{"formula": "cobalt metal (Co)", "sg": "Fm3̄m, cubic", "case": "pair of substitutional manganese (replacing cobalt) and interstitial nitrogen atoms, 108-site cell, d_pair = 3.96 Å, 1 host neighbor in common, CN(N–Co) = 6", "xc": "r2SCAN", "remark": "not checked against measurements; r2SCAN overstates cobalt's moment", "binding energy Eb (positive values indicate an attractive interaction) [eV]": -0.006}
{"formula": "wurtzite beryllia", "case": "Auᵢ center", "xc": "r²SCAN with HSE06 band edges", "remark": "a lower state may be missing; a charge may not be stable; a further charge may be stable; the carriers may be the host's own", "most positive thermodynamically stable charge state [e]": 4}
{"formula": "pristine β-Ga₂O₃(010)", "case": "C atom (bonded to 3 H and Si; one of 3 alike) of intact adsorbed SiMe3(NMe2), adsorbate coverage of 0.73 per nm²", "xc": "HSE06 ΔSCF on r²SCAN+rVV10 geometries", "remark": "its lab check passed, but had no case like this; the surface is metastable, as it has a lower form", "C 1s BE (vs. E_vac of the adsorbate-free surface, one-point calibration to experiment) [eV]": 290.13}
{"formula": "Ga-Zn-O in the amorphous phase (Ga:Zn at. ratio 5:1)", "case": "O atom (bonded to 3 Ga and 1 Zn; to 2 Ga and 2 Zn without the defect; 3.39 Å from the defect) at interstitial H (charge +1; as a hydroxyl; nearest metals Ga at 2.4 Å, Ga at 2.4 Å, Ga at 2.5 Å, Ga at 2.9 Å and Zn at 3.1 Å)", "xc": "HSE06 on r²SCAN geometries", "remark": "such values missed their lab check; a learned potential made the glass", "oxygen-17 quadrupolar coupling C_Q [MHz]": -3.62}
{"formula": "hafnium zirconate (HfZrO₄)", "sg": "Pc, monoclinic", "case": "(Y_{Zr} + C_{O}) complex, polar orthorhombic phase, Hf and Zr in alternate (001) planes, charge +2, spin 1/2, on the O site with 2 Hf and 2 Zr at a mean 2.19 Å, about C1 symmetry, nucleus: Zr with 6 O at 2.06 to 2.19 Å and 1 C at 2.34 Å, 2.34 Å from the atom with the most spin", "xc": "HSE06", "remark": "the isotropic part lacks core polarization", "Zr-91 spin-dipolar hyperfine constant A_dip (A∥ = A_iso + 2A_dip) [MHz]": -5.26}
{"formula": "In-Ga-O in the amorphous phase (In:Ga at. ratio 1:1)", "case": "metal with a share of the trapped electrons at an O vacancy holding one H (charge -1; with two electrons trapped on metals)", "xc": "HSE06 on r²SCAN geometries", "remark": "such values missed their lab check; a learned potential made the glass; some sites may ionize in a larger cell; some sites aren't minima in HSE06; some sites include a lasting rearrangement of the glass; most sites are probably less stable than at charge +1", "average magnitude of C_Q(⁷¹Ga) over 24 such Ga sites [MHz]": 23.6, "minimum absolute ⁷¹Ga quadrupolar coupling constant C_Q among 24 sites where that atom is Ga [MHz]": 12.7, "magnitude of the strongest ⁷¹Ga NMR quadrupolar coupling C_Q among 24 such Ga sites [MHz]": 54.1, "1σ spread of the ⁷¹Ga NQCC (C_Q, absolute value) across 24 Ga-occupied sites [MHz]": 9.0, "mean abs. C_Q(⁷¹Ga), 15 GaO_3 sites [MHz]": 24.3, "mean abs. C_Q(⁷¹Ga), 6 GaO_4 sites [MHz]": 19.2}
{"formula": "Ga-Zn-O in the amorphous phase (Ga:Zn at. ratio 1:5)", "case": "Ga atom (neighbours O at 1.81, 1.82, 1.88 and 1.90 Å; nearest metal Zn at 2.83 Å; 3.18 Å from the defect) at an O vacancy (charge +1; the missing O was bonded to 1 Ga and 3 Zn; nearest metals Ga at 1.7 Å, Zn at 2.0 Å, Zn at 2.6 Å, Zn at 2.8 Å and Ga at 3.2 Å)", "xc": "HSE06 on r²SCAN geometries", "remark": "not checked against measurements; a learned potential made the glass; this method's Ga and In couplings were 30 to 70% too small in two measured radicals; the isotropic part lacks core polarization; this form is never the stable one in HSE06", "isotropic ⁶⁹Ga hyperfine interaction A_iso [MHz]": -20.9, "⁶⁹Ga hyperfine tensor eigenvalue closest to zero [MHz]": -20.0, "intermediate-magnitude principal component of the gallium-69 hyperfine interaction [MHz]": -21.1, "largest-magnitude principal component of the gallium-69 hyperfine interaction [MHz]": -21.7}
{"formula": "CH2CCH adsorbed on Al/Cu-terminated η2-CuAl(001) (axes b < c < a)", "xc": "optB88-vdW//rev-vdW-DF2", "remark": "the same calculation in rev-vdW-DF2 missed its lab check", "formation energy relative to CH₄(g) and H₂(g) [eV]": 3.22}
{"formula": "α-cristobalite SiO₂(101) surface with 4.9 single silanol groups per nm²", "case": "band of the bend of OH bonded to Si (one mode per cell) at the reacting site after the step O-H* + Ir(EtCp)(cod) → O-Ir(cod)* + EtCpH (cod = 1,5-cyclooctadiene), cell covering 1.6 square nanometres", "xc": "PBEsol", "remark": "not checked against measurements; another conformer than in r2SCAN+rVV10; the product may have lower forms; rough, from few k-points", "integrated IR absorption intensity per cell, summed over both in-plane polarisations [km/mol]": 4.6}
{"formula": "NiAl", "sg": "Pm-3m", "case": "randomly placed Cl atoms on Ni sites, 6.1 per 100 lattice sites, or 12% of the Ni sites", "xc": "PBEsol", "remark": "many defects may have changed form on relaxing", "minimum interatomic distance r_min for Cl-Cl pairs [Å]": 2.70, "minimum Cl–Ni nearest-neighbor distance [Å]": 2.17, "minimum Cl–Al nearest-neighbor distance [Å]": 2.24, "minimum interatomic distance r_min for Ni-Ni pairs [Å]": 2.51, "minimum Ni–Al nearest-neighbor distance [Å]": 2.26, "minimum interatomic distance r_min for Al-Al pairs [Å]": 2.52}
{"formula": "H interstitial defect near the SiO₂–GaN(11̄00) interface", "case": "d = 2.1 Å from interface 1 into a-SiO₂, bonding: 1 O (q = +1), 1 Ga (q = -1)", "xc": "HISS", "remark": "one site in one model; a metastable level in HSE06; the H stays a proton, with its electrons on the stack's own atoms; its depth differs with its charge; the same calculation in HSE06 missed its lab check", "0/-1 trap level above the GaN valence band edge [eV]": 3.77}
{"formula": "pre-reaction complex of the gas-phase protolysis Al(C₂H₅)₃ + CH₃SH → Al(C₂H₅)₂(CH₃S) + C₂H₆", "case": "2S+1 = 1", "xc": "r²SCAN-D4//ωB97X-D3(BJ)", "remark": "not checked against measurements", "enthalpy at 298 K with respect to the infinitely separated reactants [kJ mol⁻¹]": -63.4}